Calculated properties

Formula, Space group, System, Theory, Remark, Result
Ru, P63/mmc, "Cu-B pair (Cu on Ru's site and interstitial B), 96-site supercell", PBEsol on rescaled r2SCAN geometries, not checked against measurements, E_b of the most stable configuration found (E_b > 0 for attraction) 0.246 eV
baddeleyite (ZrO2), -, "Zr-site Sc (Sc_{Zr}), charge 0, spin 1/2, about C1 symmetry, nucleus: Zr with 7 O at 2.05 to 2.26 Å, 2.26 Å from the atom with the most spin", PBEsol on HSE06 geometries, "a lower, rearranged state exists; the isotropic part is numerically unsure by about 3 MHz; the isotropic part lacks core polarization", isotropic hyperfine parameter a for zirconium-91 6.33 MHz